DFT results

Formula	Space group	System	Theory	Remark	Electron work function [eV]	lab value
cubic CoSi(301) surface	P2$_1$3, #198	outer planes as cut: Co/Co/Co/Co at depths of 0.0/0.2/0.3/0.5 Å	rev-vdW-DF2	not checked against measurements	4.7	CoSi (P213): work function 4.87 eV (polycrystal)